{"formula": "single Cu adatom on 4H-SiC(0001), with one H on each top Si atom", "xc": "DFT (PBEsol)", "remark": "the same calculation in r2SCAN+rVV10 missed its lab check on metal adatoms", "adatom binding energy relative to the free atom (negative = bound) [eV]": -1.191}
{"formula": "cubic BN", "sg": "F-43m", "case": "(111) CTB, rotational twin, out-of-plane strain of −3%, with the work done against the resulting stress, held constant, included, one boundary per 34 Å", "xc": "DFT (r2SCAN)", "remark": "not checked against measurements", "calculated reference band gap, defect-free bulk [eV]": 4.887}
{"formula": "Mo", "sg": "Im-3m", "case": "in hydrostatic tension", "xc": "DFT (r2SCAN)", "remark": "past the first instability in r2SCAN", "strain energy at 6% mean linear strain [meV per atom]": 356.1, "strain energy at 8% mean linear strain [meV per atom]": 595.8, "strain energy at 10% mean linear strain [meV per atom]": 876.4, "strain energy at 12% mean linear strain [meV per atom]": 1188.4, "strain energy at 14% mean linear strain [meV per atom]": 1523.8, "strain energy at 16% mean linear strain [meV per atom]": 1875.7}
{"formula": "InGaZnO4 in the amorphous phase", "case": "H atom (neighbours Ga at 1.60 Å (which has 3 O), Zn at 2.00 Å (3 O), In at 2.40 Å (4 O); nearest O at 2.65 and 2.66 Å) at an O vacancy holding one H (charge +1; as H on metal; the missing O was bonded to 1 In, 1 Ga and 1 Zn; nearest metals Ga at 1.7 Å, Zn at 2.1 Å, In at 2.3 Å, Zn at 2.8 Å and Zn at 3.0 Å)", "xc": "LAK on r2SCAN geometries", "remark": "such values missed their lab check, which had only other elements; a learned potential made the glass", "²H C_Q [MHz]": 0.074, "quadrupole asymmetry parameter η": 0.24}
{"formula": "ScAl", "sg": "Pm-3m", "case": "interstitial Sc, Sc-Sc dumbbell on Sc's site, oriented about ⟨101⟩", "xc": "r2SCAN + dilute-defect thermodynamics with r2SCAN vibrations", "remark": "not checked against measurements", "log10 of the equilibrium defect site fraction (per lattice site) at 400 °C, on-stoichiometry": -28.3, "log10 c_eq (per lattice site) at 400 °C, Al-rich by 0.2 at.%": -30.1, "log10 c_eq (per lattice site) at 400 °C, Sc-rich by 0.2 at.%": -26.6}
{"formula": "TaCl5 + SiH2 → Ta(SiH2Cl)Cl4 (insertion, gas phase)", "xc": "ωB97X-D3(BJ)", "remark": "the bond is only partly broken in the product", "Ta–Cl distance in the product (broken bond) [Å]": 2.75, "product Mayer bond order for the broken tantalum–chlorine bond": 0.35, "new Ta–Si bond length in the product [Å]": 2.56, "MBO of the newly formed Ta–Si bond in the product": 0.88, "new Si–Cl bond length in the product [Å]": 2.12, "MBO of the newly formed Si–Cl bond in the product": 0.93}
{"formula": "O interstitial in amorphous In-Zn-O (In:Zn = 5:1)", "case": "at a site where it rests at charge 0 as a peroxide ion, with O bonded to In at 2.26 Å, In at 2.33 Å, and O bonded to Zn at 2.06 Å, In at 2.29 Å, In at 2.36 Å, Fermi level at the conduction band minimum, against ½O2", "xc": "hybrid DFT (HSE06)", "remark": "a learned potential made the glass; not checked against measurements, and a related check on crystals missed; one site in one model", "defect formation energy E^f[X^q] for q = 0 [eV]": 0.37, "defect formation energy E^f[X^q] for q = -2 [eV]": -0.42}
{"formula": "third transition state in the aqueous cleavage of the Si-O bond of Si(OH)3-OPO(OH)2 (a cluster model of phosphosilicate glass) by HF with H3O⁺", "case": "3 further explicit waters, etchant at 1 mol/L, its parts already together, associative path; at this point: Si-O breaks", "xc": "B3LYP-D4/C-PCM", "internuclear distance of the scissile Si–O bond to the leaving group [Å]": 2.284, "imag. freq. (abs. value) [cm-1]": 144}
{"formula": "hydrogen interstitial (H_i) in a-In-Ga-Zn-O with In:Ga:Zn = 10:1:1", "case": "realization no. 2 of the 177-atom cell, electron chemical potential at the CBM, atomic reference ½H2", "xc": "HISS", "remark": "a learned potential made the glass; not checked against measurements; includes a lasting rearrangement of the glass", "ΔE_f of OH adjacent to two trapped electrons at its lowest-energy site (q = -1) [eV]": 0.54}
{"formula": "rock-salt GaN co-doped with 4.17 at.% Mg and 4.17 at.% Hf (cation basis)", "case": "zero pressure, one Ga44Mg2Hf2N48 SQS", "xc": "DFT (r2SCAN)", "remark": "not checked against measurements", "a-axis lattice constant [Å]": 4.243}
{"formula": "a free-standing (0001) film of 8 cation layers cut from α (corundum, R-3c) Al2O3", "case": "indexed on a 4.8 × 4.8 × 13.0 Å cell, with 1 H2O taken up on each face per 20 Å² cell", "xc": "one-shot HSE06 on r2SCAN+rVV10 orbitals and geometries", "remark": "not checked against measurements; sensitive to the arrangement of H; the k-mesh can miss a band edge", "E_vac − E_CBM(bulk) averaged over both faces [eV]": 0.48}
{"formula": "2×1-reconstructed (100) face of silicon with each row consisting of identically oriented NH2–Si–Si–H dimers", "case": "band of the bend of SiH bonded to three Si (4 modes per cell) at the reacting site after the step N-H* + MoO2Cl2 → N-MoO2Cl* + HCl, A_cell = 1.2 nm²", "xc": "rev-vdW-DF2", "remark": "not checked against measurements; the product may have lower forms", "IR intensity per cell with the field normal to the surface [km/mol]": 2.6}